Simulation summary

Formula	Symmetry	Method	Minimum distance from Si to its nearest neighbors [Å]	First-shell Si bond distance (max.) [Å]
monoclinic SnSi₄C	Cm	DFT (PBE)	1.879	2.607
Ge4Si5C5	Cm	r2SCAN meta-GGA	1.919	2.347
monoclinic ordered TiSi₀.₇₅Ge₀.₂₅	P2/m	DFT (PBEsol)	2.577	2.981
monoclinic ordered Ge₁.₅Si₁.₅N₄	Pm	DFT (PBE)	1.743	1.793
monoclinic ordered PtNiSi₀.₅Ge₁.₅	Pm	r2SCAN meta-GGA	2.321	2.883
monoclinic Zr₃LaSi₄	Pm	r2SCAN meta-GGA	2.457	3.183
monoclinic Hf₃Ti₂Zr₂Si₅	C2	r2SCAN meta-GGA	2.667	3.637
monoclinic PtIrSi₂	P2₁/m	DFT (PBE)	2.409	2.734
monoclinic GeSi₂O₆	C2	DFT (PBEsol)	1.632	1.642